compound  symmetry  system  functional  remark  result
Ag3SF  R3, No. 146  holes  r²SCAN + SOC  The undoped crystal's own electrons and holes change the coefficient by 10 μV/K or more up to 10¹⁸ per cm³ at 600 K and up to 10¹⁹ at 900 K, and the second set's often at heavier doping and lower temperature too. Those values, of which some even have their sign reversed, hang on the gap, and on giving electrons and holes the same relaxation time. r2SCAN usually makes a gap too narrow. HSE06 gives these bands a gap of 1.43 eV  Seebeck coefficient α for a doping density of 1e+18/cm³ at room temperature 638 μV K⁻¹; Seebeck coefficient α for a doping density of 1e+19/cm³ at room temperature 440 μV K⁻¹; Seebeck coefficient α for a doping density of 1e+20/cm³ at room temperature 246 μV K⁻¹; Seebeck coefficient α for a doping density of 1e+21/cm³ at room temperature 91 μV K⁻¹
Cu2B2SeS3  C2, No. 5  holes  r²SCAN + SOC  -  Seebeck coefficient α for a doping density of 1e+18/cm³ at room temperature 488 μV K⁻¹; Seebeck coefficient α for a doping density of 1e+19/cm³ at room temperature 296 μV K⁻¹; Seebeck coefficient α for a doping density of 1e+20/cm³ at room temperature 146 μV K⁻¹; Seebeck coefficient α for a doping density of 1e+21/cm³ at room temperature 78 μV K⁻¹
Ba2CdAs2  Cmc21, No. 36  holes  HSE06 + SOC  -  Seebeck coefficient α for a doping density of 1e+18/cm³ at room temperature 403 μV K⁻¹; Seebeck coefficient α for a doping density of 1e+19/cm³ at room temperature 217 μV K⁻¹; Seebeck coefficient α for a doping density of 1e+20/cm³ at room temperature 96 μV K⁻¹; Seebeck coefficient α for a doping density of 1e+21/cm³ at room temperature 36 μV K⁻¹
Ag3InAl2Se6  I-4, No. 82  electrons in the conduction band  HSE06 + SOC  -  Seebeck coefficient α for a doping density of 1e+18/cm³ at room temperature -258 μV K⁻¹; Seebeck coefficient α for a doping density of 1e+19/cm³ at room temperature -96 μV K⁻¹; Seebeck coefficient α for a doping density of 1e+20/cm³ at room temperature -25 μV K⁻¹
CdSnF6  R-3, No. 148  electrons in the conduction band  r²SCAN + SOC  -  Seebeck coefficient α for a doping density of 1e+18/cm³ at room temperature -412 μV K⁻¹; Seebeck coefficient α for a doping density of 1e+19/cm³ at room temperature -220 μV K⁻¹; Seebeck coefficient α for a doping density of 1e+20/cm³ at room temperature -72 μV K⁻¹
Rb2AgPS4  P-1  electrons  HSE06 + SOC  -  Seebeck coefficient α for a doping density of 1e+18/cm³ at room temperature -533 μV K⁻¹; Seebeck coefficient α for a doping density of 1e+19/cm³ at room temperature -340 μV K⁻¹; Seebeck coefficient α for a doping density of 1e+20/cm³ at room temperature -173 μV K⁻¹; Seebeck coefficient α for a doping density of 1e+21/cm³ at room temperature -44 μV K⁻¹
Zr3SnO8  I-42m, No. 121  electrons in the conduction band  HSE06 + SOC  -  Seebeck coefficient α for a doping density of 1e+18/cm³ at room temperature -500 μV K⁻¹; Seebeck coefficient α for a doping density of 1e+19/cm³ at room temperature -306 μV K⁻¹; Seebeck coefficient α for a doping density of 1e+20/cm³ at room temperature -145 μV K⁻¹; Seebeck coefficient α for a doping density of 1e+21/cm³ at room temperature -96 μV K⁻¹
GeAs2  Pbam, No. 55  holes  HSE06 + SOC  -  Seebeck coefficient α for a doping density of 1e+18/cm³ at room temperature 514 μV K⁻¹; Seebeck coefficient α for a doping density of 1e+19/cm³ at room temperature 322 μV K⁻¹; Seebeck coefficient α for a doping density of 1e+20/cm³ at room temperature 159 μV K⁻¹; Seebeck coefficient α for a doping density of 1e+21/cm³ at room temperature 26 μV K⁻¹